First-principles data

Crystal & Symmetry & Theory & Wavelength of the dip in reflectivity [nm] & Reflectivity at the dip [%] \\
\hline
Ti$_6$IrPt & Pm-3 & r2SCAN & 400 & 41 \\
C15 NbCo$_2$ & Fd-3m & r2SCAN & 520 & 54 \\
Y$_4$NiTeSe$_2$ & P2/m & r2SCAN+rVV10 & 500 & 26 \\
Mg2NbIr5B2 & P4/mbm & r2SCAN & 520 & 47 \\